BeZnCd2SeTe3 (Cm) by HISS → reciprocal of the direction-averaged inverse hole effective mass 0.314 m_0, isotropic shear modulus μ (Hill approximation) 22.31 GPa, VRH Young's modulus 58.42 GPa, highest Γ-point phonon frequency of the simulation cell 428.9 cm^-1, energy relative to the composition-weighted average of BeZn$_3$SeTe$_3$ and BeCd$_3$SeTe$_3$ in their Cm forms 7.459 meV/atom, Poisson's ratio (Hill) 0.309
SrTiF$_6$ (R-3m) by r2SCAN+SOC (remark: doubtful) → reciprocal of the direction-averaged inverse hole effective mass 2.919 m_0
PdSeO$_3$ (C2/m) by HISS (remark: doubtful: differences from other cells or methods may come from unequal k-meshes, smearings or other settings) → reciprocal of the direction-averaged inverse hole effective mass 2.348 m_0
Mg$_2$Al$_2$S$_5$ (C2/m) by rev-vdW-DF2 → reciprocal of the direction-averaged inverse hole effective mass 0.821 m_0